ordered Cd0.2Hg0.4Zn0.4Te (R3m), (0 1 0) surface, slab thickness = 8.9 Å; DFT-PBEsol; surface formation energy 0.22 J m-2
ordered Hf1.5Ti0.5MoC2N (C2); DFT-PBEsol (remark: doubtful: the cell and its end members may not have kept one structure); energy relative to the composition-weighted average of Hf2MoC2N and Ti2MoC2N in their Imm2 forms 4.310 meV atom⁻¹
Ta5Nb2 (I4/mmm), (001) surface, 11.5 Å film; r2SCAN+SOC; workfunction 3.64 eV
CoZrC (P-62m); DFT-HSE06; N(E) within ~0.2 eV of EF 0.226 states/eV per atom; spin polarization near EF 23.79 %; highest spin magnetic moment among all atomic sites 1.646 Bohr magnetons
Mo3TiSe3Te5 (P1); DFT (LDA); N(E) within ~0.4 eV of EF 0.482 states/eV per atom
lithium orthotantalate (Li3TaO4) (I-43m), point defect V_O⁰ (next to 5 Li and 1 Ta), relative to the pure elements, supercell of 32 atoms; SevenNet-l3i5 (machine-learned potential); formation enthalpy 6.62 eV
Bi2Ca3NaH (Immm), (1 0 0) surface, slab thickness = 9.2 Å; HISS+SOC; calculated direct band gap 0.345 eV
potassium hexafluoroarsenate (KAsF6) (R-3m), (11-20) surface, slab thickness = 3.7 Å; WC; VBM depth below vacuum 9.26 eV